Computed values

r2SCAN gives tetragonal Ti3Pd2Zn (No. 99) (remark: metallic, and in good metals electrons carry most of the heat) a ratio of bulk modulus to shear modulus of 3.11, a P-wave velocity VP of 5.26 km s⁻¹, a shear-wave speed cs of 2.50 km s⁻¹, an average sound velocity of 2.81 km s⁻¹, a Debye temp. of 335 K and a minimum lattice thermal conductivity κ_min of 0.92 W/(m·K). r2SCAN gives orthorhombic Ni2GeP (No. 57) a volume of 13.0 Å³/atom. r2SCAN gives orthorhombic Ti4Ta2Ge5 (No. 72) an electronic density of states at the Fermi level N(EF) of 0.52 per eV per atom. r2SCAN gives trigonal Co2AlGe2 (No. 164) a perceptual lightness L* of 74, a colour parameter a* of 0.00, a yellowness (b*) of 5 and a C* value in CIELAB color space of 5. r2SCAN+rVV10 gives trigonal K3Ag2CdCl9 (No. 164) a shortest Ag–Cl bond length of 2.51 Å, a shortest Cd–Cl bond length of 2.56 Å and a shortest K–Cl bond length of 3.57 Å. r2SCAN predicts that cubic MgRuPtAl (No. 216) has an unscreened intraband plasma energy of 6.19 eV, an energy of the lowest plasmon mode of 8.47 eV, a −ε1/ε2 at 633 nm of 0.10, a total solar absorptance of an opaque surface of 41 %, a luminous transmittance of a 10 nm thick film of 31 % and a ⟨ε2^inter⟩ (800–2500 nm) of 14. r2SCAN predicts that trigonal TiV3C2As2 (No. 156) has a mean Ti Bader volume of 8.8 Å3, a mean V Bader volume of 8.7 Å3, a mean C Bader volume of 11.8 Å3 and a mean As Bader volume of 19.1 Å3. r2SCAN gives tetragonal Ho5Au2Bi (No. 140) an elastic modulus c11 of 102 GPa, an elastic modulus c12 of 52.7 GPa, an elastic modulus c13 of 54.5 GPa, an elastic modulus c33 of 91.7 GPa, an elastic modulus c44 of 41.5 GPa and an elastic modulus c66 of 16.9 GPa. r2SCAN+rVV10 predicts that monoclinic K3GaSe3 (No. 12) has an electron effective mass for density of states calculations of 0.30 m_0, an effective DOS Nc (T = 300 K) of 4.1e+18 per cm³, a CB1–CB2 separation of 0.76 eV, a hole eff. mass of 2.5 m_0, a hole density-of-states effective mass of 2.2 m_0 and an effective DOS Nv (T = 300 K) of 8.5e+19 per cm³. HSE06 gives monoclinic AgMg2InS4 (No. 8) a calculated energy gap of 1.70 eV. r2SCAN predicts that Ca2AgWO6 (P1) has a volume of 13.2 Å³/atom. r2SCAN+rVV10 gives monoclinic HfNbS4 (No. 12) a hafnium 5d density of states at the Fermi energy per eV per hafnium atom of 0.33, a niobium 4d density of states at the Fermi energy per eV per niobium atom of 1.28 and a sulfur 3p density of states at the Fermi energy per eV per sulfur atom of 0.15.